Within r²SCAN+rVV10, monoclinic TcIBr3 (Cc, No. 9) is found to have a Tc-site V_zz of 2.37 ×10²¹ V/m², a technetium electric field gradient (EFG) asymmetry parameter of 0.45, a modulus of the technetium nuclear quadrupole coupling e²Qq/h of 7.41 MHz, a frequency of the uppermost Tc NQR line of 1.21 MHz, an I-site V_zz of 49.4 ×10²¹ V/m² and an iodine electric field gradient (EFG) asymmetry parameter of 0.29.
Mg5ZnSn (P4/mmm) was studied in DFT (r2SCAN), where its formation energy per atom equals -0.09 eV atom⁻¹.
Within r²SCAN+rVV10, triclinic C20H14F4O4 (P-1, No. 2) is found to have a convex hull distance ΔE_hull of 294 meV/atom, a cohesive energy per atom of 5.18 eV atom⁻¹ and a density of 1.61 g cm⁻³.
Within DFT (r2SCAN), Sc8RhGa3 (P63mc) is found to have a Rh-site V_zz of 3.89 ×10²¹ V/m², a rhodium electric field gradient (EFG) asymmetry parameter of 0.00, a Ga-site V_zz of 3.77 ×10²¹ V/m², a gallium electric field gradient (EFG) asymmetry parameter of 0.29, a modulus of the gallium nuclear quadrupole coupling e²Qq/h of 15.6 MHz and a frequency of the uppermost Ga NQR line of 7.91 MHz.
Within DFT (r2SCAN), Mg6Ga2N (Fm-3m) is found to have a Ga 4s contribution to N(E_F) in states per eV per Ga atom of 0.053, a Ga 4p contribution to N(E_F) in states per eV per Ga atom of 1.02 and a N 2p contribution to N(E_F) in states per eV per N atom of 0.18.
Within DFT (r2SCAN), orthorhombic BiCuPtSe3 (P212121, No. 19) is found to have an energy offset between the first and second valence bands of 0.11 eV.
Within DFT (r2SCAN), Ba2CaOsO6 (Fm-3m) is found to have an unscreened free-carrier plasma energy ħω_p of 1.50 eV, an energy of the lowest plasmon mode of 0.80 eV, a width of the transparency window above the plasmon of 1.67 eV, a solar absorptance at zero transmittance of 81 %, a T_lum (film thickness 10 nm) of 88 % and a ⟨ε_2^inter⟩ (800–2500 nm) of 0.19.
Within DFT (r2SCAN), Ba2Au15Sn2 (R-3m) is found to have a Ba-site V_zz of 7.16 ×10²¹ V/m², a barium electric field gradient (EFG) asymmetry parameter of 0.00, a modulus of the barium nuclear quadrupole coupling e²Qq/h of 40.8 MHz, a frequency of the uppermost Ba NQR line of 20.4 MHz, a Sn-site V_zz of -23.6 ×10²¹ V/m² and a tin electric field gradient (EFG) asymmetry parameter of 0.00.
cubic AlAsTe (P213, No. 198) was studied in hybrid DFT (HSE06), where its calculated energy gap equals 0.90 eV.
Within DFT (r2SCAN), Hf2NbBi (P4/mmm) is found to have an absorption cross section per unit volume of a small sphere in water from 400 to 700 nm of 12 μm²/μm³ and an absorption cross section per unit volume of a small sphere in water from 700 to 1350 nm of 4.6 μm²/μm³.
Within hybrid DFT (HSE06), NiMnIn2O6 (P21/c) is found to have a calculated energy gap of 2.74 eV.
Within DFT (r2SCAN), trigonal Ca2RhC2 (P-3m1, No. 164) is found to have an optical dielectric constant (real part, 633 nm) of 6.8 and an imaginary permittivity ε″ at 633 nm of 9.8.
Within DFT (r2SCAN), rhombohedral Rb3Tl3SnO8 (R-3m, No. 166) is found to have a minimum Sn–O interatomic distance of 2.11 Å, a minimum Tl–O interatomic distance of 2.27 Å and a minimum Rb–O interatomic distance of 2.86 Å.
Within r²SCAN+rVV10, triclinic C14H11CrNO2 (P-1, No. 2) is found to have an electron occupation of the 2p subshell per carbon atom of 2.6, an occupied C 2p band center relative to the valence band maximum of -6.01 eV, an electron occupation of the 2p subshell per oxygen atom of 4.5 and an occupied O 2p band center relative to the valence band maximum of -6.45 eV.
K3Ce3MnS8 (R-3m) was studied in r²SCAN+rVV10, where its mean Bader atomic volume of potassium equals 21.6 Å3, its mean Bader atomic volume of cerium equals 19.0 Å3, its mean Bader atomic volume of manganese equals 12.5 Å3 and its mean Bader atomic volume of sulfur equals 33.6 Å3.
Within DFT (r2SCAN), trigonal Zr8Sn2C3N3 (P-3m1, No. 164) is found to have an average Zr Bader charge of 1.76 e, an average Sn Bader charge of -0.99 e, an average C Bader charge of -2.07 e and an average N Bader charge of -1.97 e.
tetragonal CoNb2O6 (P42/mnm, No. 136) was studied in r²SCAN+U, where its average Co Bader charge equals 1.47 e, its average Nb Bader charge equals 2.91 e and its average O Bader charge equals -1.22 e.
hexagonal BaLa4Si3O13 (P63, No. 173) was studied in DFT (r2SCAN), where its electron occupation of the 5p subshell per barium atom equals 5.9, its occupied Ba 5p band center relative to the valence band maximum equals -9.95 eV, its electron occupation of the 5d subshell per lanthanum atom equals 1.1, its occupied La 5d band center relative to the valence band maximum equals -2.39 eV, its electron occupation of the 4f subshell per lanthanum atom equals 0.2 and its occupied La 4f band center relative to the valence band maximum equals -1.43 eV.
Within DFT (r2SCAN), tetragonal Ba2Pd3PtIn4 (P-4m2, No. 115) is found to have a perceptual lightness L* of 85, an a* (CIELAB colour) of -5, a CIELAB b* of 20 and a C* (CIELAB color) of 20.
orthorhombic CsMg2P3O10 (Pbcn, No. 60) was studied in DFT (r2SCAN), where its average Cs Bader charge equals 0.93 e, its average Mg Bader charge equals 1.78 e, its average P Bader charge equals 3.88 e and its average O Bader charge equals -1.61 e.
Within DFT (r2SCAN), Mn3Rh4Si (I4/mmm) is found to have an interband ε_2 at 0.5 eV of 39, an interband ε_2 at 0.75 eV of 30, an interband ε_2 at 1 eV of 31, an interband ε_2 at 1.25 eV of 29, an interband ε_2 at 1.5 eV of 27 and an interband ε_2 at 2 eV of 19.
Within DFT (r2SCAN), rhombohedral ZrRh4Ga3 (R-3m, No. 166) is found to have an elastic stiffness C11 of 271 GPa, an elastic stiffness C12 of 181 GPa, an elastic stiffness C13 of 151 GPa, an elastic stiffness C33 of 301 GPa, an elastic stiffness C44 of 24.2 GPa and an elastic stiffness C14 of -34.0 GPa.
Within r²SCAN+rVV10 shifted to the HSE06 gap, monoclinic CsCuTiSe3 (P21/m, No. 11) is found to have a refractive index n (λ → ∞) of 3.04, an optical permittivity ε_opt of 9.25, a real refractive index (589 nm) of 3.31, a static electronic birefringence of 0.766, a birefringence at a wavelength of 589 nm of 0.827 and a photon energy at which the direct absorption coefficient reaches 1 μm⁻¹ of 0.87 eV.
tetragonal TaMn3Rh4 (P4/mmm, No. 123) was studied in DFT (r2SCAN), where its Fermi-level DOS including spin-orbit effects equals 0.21 per eV per atom and its SOC-corrected cohesive energy equals 5.35 eV atom⁻¹.
cubic Ti6Al2O (Fm-3m, No. 225) was studied in DFT (r2SCAN), where its rigidity modulus equals 63.2 GPa, its elastic modulus (E) equals 165 GPa, its Poisson's ratio equals 0.31, its density equals 4.40 g cm⁻³, its bulk modulus equals 143 GPa and its universal anisotropy factor A_U equals 2.8.
Within DFT (r2SCAN), trigonal ScZnAlGe2 (P3m1, No. 156) is found to have an unscreened free-carrier plasma energy ħω_p of 2.73 eV, a minimum Drude plasma frequency over polarization directions of 2.30 eV, an energy of the lowest plasmon mode of 15.64 eV, a solar absorptance at zero transmittance of 50 %, a T_lum (film thickness 10 nm) of 24 % and a spectral width of the indefinite-permittivity range of 0.02 eV.
Within r²SCAN+U+rVV10, monoclinic CsCrCl3 (C2/c, No. 15) is found to have a VB1–VB2 splitting in the spin channel of the VBM of 1.02 eV.
Within DFT (r2SCAN), monoclinic Ta2CoSi2 (C2/m, No. 12) is found to have a minimum Co–Si interatomic distance of 2.20 Å and a minimum Ta–Si interatomic distance of 2.58 Å.
Within DFT (r2SCAN), tetragonal Nb2CrMn5B2 (P4/mbm, No. 127) is found to have a rigidity modulus of 117 GPa, an elastic modulus (E) of 270 GPa, a Poisson's ratio of 0.16, a density of 7.53 g cm⁻³, a bulk modulus of 129 GPa and a universal anisotropy factor A_U of 0.51.
Within r²SCAN+rVV10, monoclinic Cs2Nd2PaS6 (C2/m, No. 12) is found to have a hole effective mass along [100] of 17 mₑ and a hole effective mass along the b axis of 24 mₑ.
Within DFT (r2SCAN), HfMnZn4 (F-43m) (remark: metallic, and in good metals electrons carry most of the heat) is found to have a bulk/shear modulus ratio of 1.74, a longitudinal elastic wave velocity (v_l) of 4.51 km/s, a transverse acoustic velocity of 2.57 km/s, a mean sound velocity v_m of 2.86 km/s, a Debye temp. of 346 K and a theoretical minimum κ_L of 0.89 W/m·K.
Within hybrid DFT (HSE06), Sr2P4O12·6H2O (P-1) is found to have a calculated minimum direct band gap of 7.46 eV and a calculated energy gap including spin-orbit interaction of 7.39 eV.